Calculated properties

formula, space group, case, theory, remark, result
alpha-Al2O3, R-3c, "interstitial Ir, net spin 1 μB at charge +2 and 0 μB at charge +1", r2SCAN, such energies were too low in their lab check, "vertical emission energy for radiative electron capture at charge state +2 1.47 eV; E_abs for electron photoemission to the conduction band from q = +1 (vertical) 5.26 eV; vertical emission energy for recombination of a valence band hole with the defect in charge state +1 1.89 eV; E_opt (vertical), hole photoionization to the valence band from charge +2 5.68 eV"
monoclinic HfO2, P21/c, "interstitial Mo, net spin 0 μB at charge +6 and 1 μB at charge +5", DD-r2SCAN, an unsure charge correction; such values missed their lab check, vertical emission energy for radiative electron capture at charge state +6 5.02 eV
m-zirconium(IV) oxide, -, "vacant O site (Va_O), O site with Zr coordination number 3 and average bond distance 2.09 Å, supercell moment 1 μB for charge +1, 0 μB for charge 0, metastable atomic arrangement for charge 0", HSE06, the host also self-traps holes; such energies were too low in their lab check, "vertical emission energy for recombination of a valence band hole with the defect in charge state 0 3.21 eV; E_opt (vertical), hole photoionization to the valence band from charge +1 5.01 eV"
wurtzite GaN, P63mc, "interstitial O, net spin 1 μB at charge +1 and 0 μB at charge 0", HSE06, the same atoms are lower as another defect; such energies were too low in their lab check, "vertical emission energy for radiative electron capture at charge state +1 1.11 eV; E_opt (vertical), hole photoionization to the valence band from charge +1 2.11 eV"
beta-Si3N4, P63/m, "vanadium (V, which isn't a vacancy) on Si's site, net spin 0 μB at charge +1 and 1 μB at charge 0", r2SCAN, such energies were too low in their lab check, "vertical emission energy for radiative electron capture at charge state +1 3.40 eV; E_abs for electron photoemission to the conduction band from q = 0 (vertical) 4.67 eV; vertical emission energy for recombination of a valence band hole with the defect in charge state 0 0.32 eV; E_opt (vertical), hole photoionization to the valence band from charge +1 1.59 eV"
4H-carborundum, P6_3mc, "W interstitial defect (W_i), total magnetic moment 1 μB for q = +3 and 0 μB for q = +2", r2SCAN, such energies were too low in their lab check, "vertical emission energy for radiative electron capture at charge state +3 1.99 eV; E_opt (vertical), hole photoionization to the valence band from charge +3 0.62 eV"
zinc-blende Si0.5Ge0.5, F-43m, "vacant Si site (Va_Si), ordered-alloy cell, N↑ − N↓ equivalent to 1 μB with defect charge +1 and 0 μB with defect charge 0", DD-r2SCAN, the spin is unsure; a lower electronic state was found; such values missed their lab check, "vertical emission energy for radiative electron capture at charge state +1 0.74 eV; E_opt (vertical), hole photoionization to the valence band from charge +1 0.35 eV"
alpha-quartz silicon(IV) oxide, P3_221, "Nb atom occupying a Si lattice site (Nb_Si), total magnetic moment 0 μB for q = +1 and 1 μB for q = 0", HISS, such values missed their lab check, "vertical emission energy for radiative electron capture at charge state +1 2.30 eV; E_abs for electron photoemission to the conduction band from q = 0 (vertical) 5.29 eV; vertical emission energy for recombination of a valence band hole with the defect in charge state 0 3.68 eV; E_opt (vertical), hole photoionization to the valence band from charge +1 6.68 eV"
β-gallium sesquioxide, C2/m, "As atom occupying an O lattice site (As_O), O site with Ga coordination number 3 and average bond distance 1.91 Å, supercell moment 1 μB for charge +2, 0 μB for charge +1, metastable atomic arrangement for charge +1", r2SCAN, one charge is never the lowest (negative U); such energies were too low in their lab check, vertical emission energy for radiative electron capture at charge state +2 0.59 eV; E_abs for electron photoemission to the conduction band from q = +1 (vertical) 2.61 eV
c-elemental silicon, -, "Nb interstitial defect (Nb_i), total magnetic moment 1 μB for q = 0 and 0 μB for q = -1", HSE06, such energies were too low in their lab check, "vertical emission energy for radiative electron capture at charge state 0 0.11 eV; E_abs for electron photoemission to the conduction band from q = -1 (vertical) 0.26 eV; vertical emission energy for recombination of a valence band hole with the defect in charge state -1 0.88 eV; E_opt (vertical), hole photoionization to the valence band from charge 0 1.03 eV"
hexagonal lanthanum sesquioxide, -, "vacant La site (Va_La), total spin moment of 1 μB in the 0 charge state and 0 μB in the -1 charge state, with a metastable structure in the 0 charge state", r2SCAN, the same atoms are lower as another defect; such energies were too low in their lab check, vertical emission energy for radiative electron capture at charge state 0 3.68 eV
HfZrO4, Pc, "W on Hf's site, net spin 1 μB at charge +1 and 2 μB at charge 0", HSE06, such energies were too low in their lab check, vertical emission energy for radiative electron capture at charge state +1 1.23 eV; E_abs for electron photoemission to the conduction band from q = 0 (vertical) 3.11 eV